PBE run on WCrO6 in P4/mmm finished: DOS within ~0.2 eV of EF = 0.430 states/eV per atom